DFT results

DFT (r2SCAN) gives the point defect Au(Pd) in intermetallic BaPdAgSn2 (#67) (1 of 6 replaced) a density of states within about 0.4 eV of the Fermi level of 0.474 states/eV per atom. HLE17 gives the (001) face of hafnium sulfide (HfS2) (#227) (10.2 Å thick film) an electron affinity of 6.13 eV. r²SCAN+SOC gives the neutral point defect V(Ag) (site 2 of 2) in silver copper indium sulfide (Ag2CuInS4) (#82) (32-site supercell, all Δμ = 0 relative to the elemental phases) a defect formation energy of 1.63 eV. DFT (r2SCAN) predicts that the (100) surface of Ba6Mg2In (Fmmm) (6.1 Å film) has a density of states within about 0.2 eV of the Fermi level of 1.007 states/eV per atom. DFT (PBEsol) predicts that a (001) film of Nb2VC2 (about 11 Å thick (on the ordered crystal's own axes), with Ta for the outermost V) has a density of states within about 0.2 eV of the Fermi level of 0.632 states/eV per atom. HSE03 gives cadmium mercury selenide (Cd7HgSe8) (#156) a calculated widest gap near the Fermi level of 0.936 eV and a calculated gap between filled and empty levels of 0.936 eV. TASK gives the (110) face of intermetallic Ta2RuNiSn2 (#122) (8.6 Å thick film) an electron affinity of 3.98 eV. DFT (PBEsol) gives the (10-10) surface of YNi2Ge (P63/mmc) (3.5 Å film) a density of states within about 0.2 eV of the Fermi level of 1.013 states/eV per atom. PET-OMat-S (machine-learned potential) gives the point defect Ag(Zn) (site 2 of 3) in intermetallic Ca5Zn3 (#69) (1 of 12 replaced) a substitution energy of -0.24 eV. HSE12s gives the (100) face of titanium vanadium oxide (Ti2VO6) (#58) (4.7 Å thick film) a largest spin moment on one atom of 0.821 μB. hybrid DFT (HSE06) predicts that the neutral point defect Zr(Pd) (site 1 of 5) in intermetallic ZrTi3Pd12 (#123) (32-site supercell, all Δμ = 0 relative to the elemental phases) (remark: doubtful: it includes the strain energy of another functional's geometry) has a defect formation energy of 2.46 eV. hybrid DFT (HSE06) predicts that BaZn2Ga6 (P4/mmm) (remark: doubtful) has a density of states within about 0.4 eV of the Fermi level of 0.283 states/eV per atom.